Simulation summary

Within r2SCAN+U, BaDy$_{2}$CoO$_{5}$ in Immm, No. 71 is found to have a valence-band separation E$_{v1}$ − E$_{v2}$ within the VBM spin channel of 0.17 eV.

Na$_{3}$Sc$_{3}$CrTe$_{8}$ in R-3m, No. 166 was studied in r2SCAN+rVV10, where its Te 5p-band center vs. E$_{F}$ (occupied states) equals -2.03 eV.

CeSbOSe$_{2}$ in P2$_{1}$/m, No. 11 was studied in r2SCAN meta-GGA, where its average volume per atom equals 23.9 A^3/atom.

Within r2SCAN+U shifted to the HSE06 gap, RbMnAs2O7 in P-1 is found to have a RI (long-wavelength limit) of 1.77, an ion-clamped dielectric constant of 3.12, a real refractive index (589 nm) of 1.81, an optical anisotropy Δn in the long-wavelength limit of 0.095, a Δn at 589 nm of 0.119 and an Abbe number (ν$_{d}$) of 25.

Within r2SCAN meta-GGA, Gd$_{3}$Cu$_{2}$Ge$_{4}$ in C2/m, No. 12 is found to have a DOS at E$_{F}$ of 0.29 per eV per atom.

Within r2SCAN meta-GGA, LuOs$_{2}$ in P6$_{3}$/mmc, No. 194 is found to have a resistivity–mean free path product along the worst axis of 16.5 ×10⁻¹⁶ Ω m².

MgPd$_{2}$Zn in P4/mmm, No. 123 was studied in r2SCAN meta-GGA, where its K$_{0}$ equals 127 GPa.

Ti2TaTe6 in C2/m was studied in r2SCAN+rVV10, where its distance between the nearest titanium and tellurium atoms equals 2.76 Å and its distance between the nearest tantalum and tellurium atoms equals 2.78 Å.

Ce6CoBr10 in P-1 was studied in r2SCAN+rVV10, where its formation energy equals -1.75 eV/atom.

Within HSE06 hybrid DFT, NiVTe4 in C2/m is found to have a theoretical band gap of 0.00 eV.

Within HSE06 hybrid DFT, Sr$_{2}$Mg$_{3}$Bi$_{4}$ in Cmce, No. 64 is found to have a theoretical band gap including spin-orbit coupling of 0.00 eV.

Within r2SCAN+rVV10, monoclinic Cs3La2CeSe6 in No. 12 is found to have an energy separation between the spin-up and spin-down valence band maxima of 1.52 eV and an opposite-spin conduction band edge above the CBM of 0.04 eV.